an adlayer of SiH on Ru(10-15), 1.35 nm² cell | rev-vdW-DF2 (remark: a forced packing, past saturation) | average formation energy per adsorbate at a coverage of 17.7 nm⁻², relative to gas-phase SiH4 and H2 -1.00 eV
adsorbed OH layer on Si-terminated h-MoSi2(10-11), lateral cell area: 1.07 nm² | RPBE//rev-vdW-DF2 (remark: not checked against measurements; the surface itself rearranges; a forced packing, past saturation) | average formation energy per adsorbate at a coverage of 17.8 nm⁻², relative to gas-phase H2O and H2 -0.20 eV
O adlayer on MnP-structured RhSi(011), Si-terminated, indexed in the b < a < c axis setting, lateral cell area: 1.58 nm² | r²SCAN+rVV10//rev-vdW-DF2 (remark: not checked against measurements; the surface itself rearranges; at best metastable in rev-vdW-DF2; lies above a mixture of thinner and denser layers in rev-vdW-DF2; may be far too high, as forms that rebuild the surface were set aside) | ΔEf per adsorbate at 12.6 nm^-2 vs. O2(g), mean -2.59 eV
CH3C adsorbed on Hf/N-terminated HfN(100), lateral cell area: 1.03 nm² | r²SCAN+rVV10//rev-vdW-DF2 (remark: not checked against measurements; the program warned about an electronic state) | average formation energy per adsorbate at a coverage of 1.0 nm⁻², relative to gas-phase CH4 and H2 2.80 eV | average formation energy per adsorbate at a coverage of 1.9 nm⁻², relative to gas-phase CH4 and H2 2.78 eV | average formation energy per adsorbate at a coverage of 2.9 nm⁻², relative to gas-phase CH4 and H2 2.77 eV | average formation energy per adsorbate at a coverage of 3.9 nm⁻², relative to gas-phase CH4 and H2 2.73 eV | average formation energy per adsorbate at a coverage of 4.9 nm⁻², relative to gas-phase CH4 and H2 2.79 eV | average formation energy per adsorbate at a coverage of 5.8 nm⁻², relative to gas-phase CH4 and H2 2.82 eV
NH(ads) on δ-Ni2Si(100), Ni termination, axes chosen so that b < a < c, lateral cell area: 1.05 nm² | r²SCAN+rVV10//rev-vdW-DF2 (remark: not checked against measurements; the surface itself rearranges; lies above a mixture of thinner and denser layers in rev-vdW-DF2) | average formation energy per adsorbate at a coverage of 9.6 nm⁻², relative to gas-phase NH3 and H2 0.33 eV
(112) facet of tetragonal WSi2, Si-terminated, with adsorbed (CH3)3CN, lateral cell area: 1.24 nm² | r²SCAN+rVV10//rev-vdW-DF2 (remark: not checked against measurements) | adsorbate formation energy, averaged over all adsorbates at 0.8/nm², with respect to CH4(g), NH3(g) and H2(g) 2.09 eV | adsorbate formation energy, averaged over all adsorbates at 1.6/nm², with respect to CH4(g), NH3(g) and H2(g) 2.10 eV | adsorbate formation energy, averaged over all adsorbates at 2.4/nm², with respect to CH4(g), NH3(g) and H2(g) 2.31 eV | adsorbate formation energy, averaged over all adsorbates at 3.2/nm², with respect to CH4(g), NH3(g) and H2(g) 2.42 eV | adsorbate formation energy, averaged over all adsorbates at 4.0/nm², with respect to CH4(g), NH3(g) and H2(g) 2.78 eV
SiF adlayer on the Si-terminated C49-TiSi2(021) surface (a < c < b), lateral cell area: 1.36 nm² | rev-vdW-DF2 (remark: not checked against measurements) | adsorbate formation energy, averaged over all adsorbates at 0.7/nm², with respect to HF(g), SiH4(g) and H2(g) -1.79 eV | adsorbate formation energy, averaged over all adsorbates at 2.2/nm², with respect to HF(g), SiH4(g) and H2(g) -1.73 eV | adsorbate formation energy, averaged over all adsorbates at 3.7/nm², with respect to HF(g), SiH4(g) and H2(g) -1.58 eV | adsorbate formation energy, averaged over all adsorbates at 11.1/nm², with respect to HF(g), SiH4(g) and H2(g) -1.28 eV
an adlayer of SiF on Rh(211), 1.07 nm² cell | r²SCAN+rVV10//rev-vdW-DF2 (remark: the surface itself rearranges; the slab's lower magnetic state isn't used) | adsorbate formation energy, averaged over all adsorbates at 12.2/nm², with respect to HF(g), SiH4(g) and H2(g) -3.13 eV